Calculated properties

Q: What does DFT-r2SCAN give for orthorhombic CoGeS (No. 61)?
A: The shear modulus is 97 GPa and the Young's modulus is 235 GPa.

Task: estimate the DFT-r2SCAN result for Mg3ZnN (Pm-3m).
Answer: shear modulus 56 GPa and Young's modulus 135 GPa

Task: estimate the DFT-r2SCAN result for BaAg2F4 (Pnma).
Answer: shear modulus 15 GPa and Young's modulus 41 GPa

Q: What does DFT-r2SCAN give for Fe4CoAl5 (P4/mmm)?
A: The shear modulus is 98 GPa and the Young's modulus is 240 GPa.